DFT results

Formula  Symmetry  Method  Near-Fermi-level density of states (DOS, window half-width ≈ 0.2 eV) [states/eV per atom]
Sb2B3N5  I-4m2  SCAN+rVV10  0.127